PBEsol predicts that Mn2TiO4 spinel (space group Fd-3m) (remark: not the ground state) has a maximum local spin moment of 4.345 Bohr magnetons. When Mn2TiO4 (α, P4122) is measured, the ordered moment is 4.8 μB (for Mn, Mn II and Mn III sites, neutron diffraction).
PBEsol gives Zn2Mn3O8 (space group P63mc) a maximum local spin moment of 2.399 Bohr magnetons.